First-principles data

PBEsol run on La4SbN2 [P2_1/m, #11], neutral vacancy on the Sb sublattice, vs. pure elements, 28 atoms/cell finished: ΔE_f = 3.21 eV
rev-vdW-DF2 run on ZrSnS3Se [Cm, #8] finished: average volume per atom = 24.0 Å^3/atom
PBEsol run on (10-10)-oriented MgLaCu2 surface [P6_3/mmc, #194], t_film = 7.9 Å (remark: doubtful) finished: mean density of states in a window of roughly ±0.2 eV centred on E_F = 0.723 states/eV per atom
LDA (VWN) run on PtTe [P63/mmc] finished: mean density of states in a window of roughly ±0.4 eV centred on E_F = 0.558 states/eV per atom
PET-OMat-S (machine-learned potential) run on HfTaNb4B8 [C2/m, #12] finished: transverse sound velocity v_t of the polycrystalline aggregate = 4.725 km/s, Debye temperature from elastic wave velocities = 704.5 K
PBEsol run on rock-salt ZrN [Fm-3m], In substituting for Zr, 1 in 16 finished: substitution energy E_sub = 5.27 eV
HSE12s run on (11-20)-oriented IrRh2Pt surface [R-3m, #166], t_film = 4.1 Å finished: mean density of states in a window of roughly ±0.2 eV centred on E_F = 1.208 states/eV per atom
HSEsol run on BaMgO2 [P3_121, #152] finished: bulk modulus B_0 = 92 GPa
r2SCAN+D3(BJ) run on ordered Cd0.2Hg0.8Se0.6Te0.4 [Cm, #8], neutral vacancy on the Hg sublattice (site 1 of 4), vs. pure elements, 30 atoms/cell (remark: doubtful: it includes the strain energy of another functional's geometry) finished: ΔE_f = 2.03 eV
r2SCAN+D3(BJ) run on H4CdCN2OCl2 [P-1, #2], Te substituting for Cl (2-fold site), site fraction 1/8 finished: length of lattice vector a = 3.844 Å, b-axis length = 7.890 Å, length of lattice vector c = 9.734 Å, average nearest-neighbor distance at the doped site = 2.557 Å, relative variation of the volume per atom = 1.801 %
HSE03 run on Y4CuZn2Ga [R-3m, #166] finished: calculated E_g = 0.00 eV
r²SCAN run on V4AgAuS8 [Cm] finished: E_form = -0.89 eV/atom
HSE06 run on MgLa7 [Fm-3m, #225], neutral vacancy on the La sublattice (next to 10 La and 2 Mg), supercell of 32 atoms finished: mean density of states in a window of roughly ±0.4 eV centred on E_F = 1.087 states/eV per atom
HSE06 run on (10-10)-oriented NiAs-type AlP surface [P6_3/mmc, #194], t_film = 9.3 Å finished: workfunction = 5.99 eV
TASK run on (100)-oriented KAuO2 surface [Cmcm, #63], t_film = 10.8 Å finished: electron affinity (EA) = 2.06 eV
r²SCAN run on SrCaNH [Imma, #74] finished: average volume per atom = 18.0 Å^3/atom
LDA run on (100)-oriented CaIrSn surface [P4/nmm, #129], t_film = 6.6 Å finished: calculated E_g = 0.00 eV
r2SCAN+SOC run on Ta3Mo3S5NSe6, two-dimensional (2D) nanosheet, distant dopant pair (remark: doubtful) finished: workfunction = 5.95 eV
MACE-MPA-0+D3(BJ) (machine-learned potential) run on Ga2Se3 [I4_1md, #109], Bi substituting for Se (3-fold site), site fraction 1/24 finished: substitution energy E_sub = 1.67 eV
HISS run on Mg2Zn5O7 [Cm, #8], neutral vacancy on the O sublattice (site 5 of 7), supercell of 28 atoms finished: calculated width of the largest electronic gap close to E_F = 3.199 eV, calculated energy gap between occupied and unoccupied states = 3.199 eV
PBEsol+SOC run on (101)-oriented U2Cu4As5 surface [I4/mmm, #139], t_film = 3.9 Å (remark: doubtful) finished: surface energy per unit area = 1.19 J/m2
r2SCAN+D3(BJ) run on ordered Hf0.25Ti0.75Br2.5I0.5 [Cm, #8] (remark: doubtful) finished: mean Ti–neighbor distance (7 nearest neighbors) = 2.684 Å, mean Hf–neighbor distance (7 nearest neighbors) = 2.734 Å
PBEsol run on (001)-oriented ZrPdSn surface [Pnma, #62], t_film = 11.8 Å finished: workfunction = 4.69 eV
r²SCAN run on La3Rh9B2Ge [P-3m1, #164], C substituting for B, dopant: C, 16.7% finished: length of lattice vector a = 6.146 Å, length of lattice vector c = 7.621 Å, average bond length at the dopant site (6 nearest neighbors) = 2.046 Å, relative variation of the volume per atom = -0.143 %
r²SCAN run on Ca2Mg2Ag5Au3In4 [Cm] finished: mean density of states in a window of roughly ±0.4 eV centred on E_F = 0.322 states/eV per atom, E_mix (ref. CaMgAu4In2 and CaMgAg4In2, both R-3m) = -5.715 meV per atom
HSE12+SOC run on (110)-oriented MgYAuAg surface [F-43m, #216], t_film = 7.3 Å finished: workfunction = 3.32 eV
r2SCAN+SOC run on YRuSn3 [I4mm, #107] (remark: doubtful: it includes the strain energy of another functional's geometry) finished: E_form = -0.34 eV/atom
mBEEF run on WMn2Ga [Fm-3m], (110) surface, 8.3 Å film finished: magnetization M = 1.19 μB/atom
EAM (force field) run on TaCo4Al3 [I4/mmm, #139] (remark: without LO-TO splitting) finished: ω_max(Γ) = 296 1/cm
vdW-DF3-opt1 run on WRu2Zn [Fm-3m, #225], neutral Zn on the W site, vs. pure elements, 32 atoms/cell (remark: doubtful: it includes the strain energy of another functional's geometry) finished: ΔE_f = 0.70 eV
mBEEF run on LaSnSe [I4/mmm, #139] finished: mean density of states in a window of roughly ±0.2 eV centred on E_F = 0.443 states/eV per atom
HSE06 run on (100)-oriented Sr2CaAu surface [Pnma, #62], t_film = 11.9 Å finished: calculated E_g = 0.00 eV